Computed values

* Te4O6ClF3 (P1, no. 1): r2SCAN+D3(BJ) (remark: doubtful: the cell and its end members may not have kept one structure) energy of mixing from Te2O3F2 and Te2O3Cl2 in the P-1 structure 17.50 meV/atom